Calculated properties

With DFT (r2SCAN), we obtain for the (11-20) surface plane of rhombohedral CsLuS2 in #166 (4.0 Å thin film) a surface energy of 0.38 J/m².
Calculations on a neutral vacancy on the O sublattice (v_O) (next to 1 Nb and 2 V) in monoclinic VNbO4 in #14 (36-site supercell, all Δμ = 0 relative to the elemental phases) with WC (remark: doubtful: it includes the strain energy of another functional's geometry) yield a formation energy of 5.36 eV.
With DFT (PBEsol), we obtain for hexagonal Th2CoAu3 in #187 a formation energy of -0.45 eV per atom.
Calculations on the (010) surface plane of orthorhombic Hg2Zn3SeTe4 in #44 (6.5 Å thin film) with PBE+D3 (remark: doubtful: it includes the strain energy of another functional's geometry) yield a surface energy of 0.43 J/m².
With PW91, we obtain for the (110) surface plane of zincblende SnGe (slab thickness 8.8 Å, H-passivated) an ionization potential of 4.60 eV.
Calculations on a Zn atom occupying an Al lattice site (Zn_Al) in tetragonal aluminium thiophosphate in #112 (site fraction 1/4) with DFT (LDA) (remark: doubtful) yield a net spin moment of the cell of 0.000 μB and a largest spin moment on one atom of 0.000 μB.
Calculations on monoclinic Ge2SSe in #11 with DFT (LDA) (remark: doubtful: it includes the strain energy of another functional's geometry) yield a formation energy of -0.33 eV per atom.
Calculations on the (11-20) surface plane of trigonal SnSiGe2 in #156 (slab thickness 4.1 Å, H-passivated) with DFT (PBEsol) yield an electron affinity of 2.91 eV.
With DFT (r2SCAN), we obtain for the (110) surface plane of monoclinic MnFeB8 in #10 (7.5 Å thin film) a net magnetic moment of 0.13 μB per atom.
With PBE+D3(BJ), we obtain for In7GaSe8 in Pm a formation energy of -0.48 eV per atom.
With DFT (PBE), we obtain for a Bi atom occupying a vanadium lattice site (Bi_V) in hexagonal VNb2CN2 in #187 (site fraction 1/4) a density of states within about 0.4 eV of the Fermi level of 0.488 states/eV per atom.
Calculations on the (111) surface of PtIn2 in Fm-3m (3.7 Å film) with DFT (PBEsol) yield a theoretical band gap of 0.00 eV.
Calculations on rhombohedral ScGa3O6 in #146 with DFT (LDA) (remark: doubtful: it includes the strain energy of another functional's geometry) yield a formation energy of -2.59 eV per atom.
Calculations on a neutral vacancy on the Mg sublattice (V_Mg) in monoclinic MgZnO2 in #12 (cell size N_atoms = 48) with DFT (PBEsol) yield a mean outward shift of the defect site's first shell of neighbours of 0.155 Å and a largest shift of a host atom of 0.192 Å.
Calculations on the (100) surface plane of monoclinic InAlO3 in #12 (12.8 Å thin film) with DFT (r2SCAN) yield a theoretical smallest direct gap of 3.071 eV.
With DFT (PBEsol), we obtain for the (010) surface plane of orthorhombic TaWGe2Si2 in #38 (7.0 Å thin film) a work function of 4.40 eV.
Calculations on the (11-20) surface of PbCdSSe in R3m (4.1 Å film) with MACE-MPA-0+D3(BJ) (machine-learned potential) yield a surface energy of 0.36 J/m².
Calculations on the (101) surface plane of tetragonal Zr2Ir in #140 (4.3 Å thin film) with DFT (PBEsol) yield a work function of 3.68 eV.
Calculations on GaAl3N3P in P3m1 with DFT (PBE) yield a density of states within about 0.4 eV of the Fermi level of 0.063 states/eV per atom.
With DFT (LDA), we obtain for rhombohedral PbCdSeTe in #160 (with -0.5% equibiaxial strain applied parallel to (0001)) a theoretical gap between filled and empty levels of 0.000 eV.
With PET-OMAD-S (machine-learned potential), we obtain for a neutral vacancy on the Li sublattice (V_Li) (10-fold site) in monoclinic Li2ZnSi3 in #8 (24-site supercell, all Δμ = 0 relative to the elemental phases) a formation energy of 0.94 eV.
With SevenNet-0 (machine-learned potential), we obtain for Pb2Ti2O5S in Amm2 a formation energy of -2.13 eV per atom.
Calculations on neutral Te on the Cu site (Te_Cu) in trigonal RbLiCu2Te2 in #164 (cell size N_atoms = 24) with PBE+D3(BJ) (remark: doubtful: the moment doesn't fit the electron count, so bands are partly filled on this k-mesh) yield a net spin moment of the cell of 0.522 μB and a largest spin moment on one atom of 0.073 μB.
With SevenNet-0 (machine-learned potential), we obtain for the (010) surface plane of orthorhombic CdZnO2 in #26 (18.0 Å thin film) a surface energy of 0.69 J/m².